With rVV10, we obtain for ZrSnSe4 [C2/m] (remark: doubtful) a N(E) within ~0.2 eV of EF of 0.238 states/eV per atom.